First-principles data

formula	case	method	remark	result
gaseous ZnEtF	name: ethylfluorozinc	CCSD(T)//ωB97X-D3(BJ)	-	vertical ionisation energy (VIE) 10.58 eV
gaseous SiH(OH)	name: hydrido(hydroxo)silicon	r2SCAN-D4//ωB97X-D3(BJ)	not checked against measurements	vertical ionisation energy (VIE) 8.83 eV; adiabatic ionisation potential (AIP) 8.48 eV; EA (vertical) 0.42 eV; AEA 0.56 eV; VDE of the anion 0.62 eV